Simulation summary

Crystal; Symmetry; Method; Remark; Highest zone-center phonon [cm⁻¹]
Ti2Nb2CN3; P4/mmm; MACE-MPA-0 (machine-learned potential); without LO-TO splitting; 616